LAK on r2SCAN geometries predicts that 3C-SiC:Zn (F-43m, [Zn] = 1.5×10²¹ cm⁻³, 3.12% of C sites) (periodic array of neutral dopants, at the undoped r2SCAN lattice, no spin-orbit coupling) (remark: not checked against measurements; the valence band edge is ill-defined) has a calculated centroid of the second-lowest minority-spin impurity band in the band gap, measured from the valence band maximum of 2.08 eV, a calculated E<sub>bottom</sub> of the second-lowest minority-spin in-gap impurity band measured from the VBM of 1.97 eV, a calculated upper edge of the second-lowest minority-channel impurity band within the gap, above the valence-band edge of 2.30 eV, an occupation of the second-lowest minority-spin in-gap impurity band of 5 %, a fraction on Zn of the second-lowest minority-spin impurity band in the band gap of 28 % and a fraction of the second-lowest minority-spin in-gap impurity band localized on the neighbors of Zn of 31 %. TASK on r2SCAN geometries predicts that GaN:Sn (P63mc, [Sn] = 1.2×10²¹ cm⁻³, 2.78% of N sites) (periodic array of neutral dopants, at the undoped r2SCAN lattice, no spin-orbit coupling) (remark: not checked against measurements) has a calculated centroid of the second-lowest minority-spin impurity band in the band gap, measured from the valence band maximum of 1.78 eV, a calculated E<sub>bottom</sub> of the second-lowest minority-spin in-gap impurity band measured from the VBM of 1.49 eV, a calculated upper edge of the second-lowest minority-channel impurity band within the gap, above the valence-band edge of 2.35 eV, an occupation of the second-lowest minority-spin in-gap impurity band of 86 %, a fraction on Sn of the second-lowest minority-spin impurity band in the band gap of 36 % and a fraction of the second-lowest minority-spin in-gap impurity band localized on the neighbors of Sn of 26 %. HSE06 on r2SCAN geometries gives magnesium-doped Si<sub>3</sub>Ge (P-4m2) containing 7.5×10²⁰ cm⁻³ of substitutional Mg_Si (2.08% of that sublattice) (ordered alloy, periodic array of neutral dopants, site beside 2 Si and 2 Ge, at the undoped r2SCAN lattice, site symmetry mm2, no spin-orbit coupling) (remark: not checked against measurements; its carriers are neither clearly free nor bound; the valence band edge is ill-defined) a calculated centroid of the second-lowest minority-spin impurity band in the band gap, measured from the valence band maximum of 0.38 eV, a calculated E<sub>bottom</sub> of the second-lowest minority-spin in-gap impurity band measured from the VBM of 0.24 eV, a calculated upper edge of the second-lowest minority-channel impurity band within the gap, above the valence-band edge of 0.50 eV, an occupation of the second-lowest minority-spin in-gap impurity band of 0.0 %, a fraction on Mg of the second-lowest minority-spin impurity band in the band gap of 4 % and a fraction of the second-lowest minority-spin in-gap impurity band localized on the neighbors of Mg of 34 %.